Simulation summary

rev-vdW-DF2 predicts that a 2D form of W2S3Se in No. 6 (1 layer) has a ⟨d_NN⟩ of 2.434 angstrom, a thickness between the outermost atoms of 3.310 angstrom, a cell parameter a of 3.201 angstrom and a b-axis length of 5.539 angstrom.
DFT-PBEsol gives the rock-salt lanthanum monosulfide (001) surface in No. 225 (8.7 Å film) a ⟨d_NN⟩ of 2.825 angstrom, a film thickness (nucleus to nucleus) of 6.048 angstrom and a min. internuclear distance of 2.739 angstrom.
DFT-PBE gives the PtRh (11-20) surface in No. 166 (9.7 Å film) a ⟨d_NN⟩ of 2.673 angstrom, a film thickness (nucleus to nucleus) of 8.124 angstrom and a min. internuclear distance of 2.635 angstrom.
DFT-PBE predicts that a (101)-cut slab of NiRu (about 8 Å thick ({111} on the underlying cubic axes), with Cu for the outermost Ni) has a ⟨d_NN⟩ of 2.477 angstrom, a thickness between the outermost atoms of 6.618 angstrom and a nearest-neighbor distance between a substituted site and the rest of the film of 2.584 angstrom.
DFT-PBE gives the niobium diarsenide (010) surface in No. 12 (5.1 Å film) a ⟨d_NN⟩ of 2.606 angstrom, a film thickness (nucleus to nucleus) of 3.611 angstrom and a min. internuclear distance of 2.536 angstrom.
DFT-PBEsol gives the (010) surface of In3PAsSb in Imm2 (10.9 Å film) a ⟨d_NN⟩ of 2.619 angstrom, a film thickness (nucleus to nucleus) of 9.602 angstrom and a min. internuclear distance of 2.518 angstrom.
DFT-PBEsol predicts that the magnesia (001) surface in No. 225 (10.5 Å film) has a ⟨d_NN⟩ of 2.102 angstrom, a film thickness (nucleus to nucleus) of 8.492 angstrom and a min. internuclear distance of 2.092 angstrom.
DFT (r2SCAN) predicts that a (001) slab of chlorargyrite (silver(I) chloride) (5.4 Å film) has a ⟨d_NN⟩ of 2.710 angstrom, a film thickness (nucleus to nucleus) of 3.037 angstrom and a min. internuclear distance of 2.710 angstrom.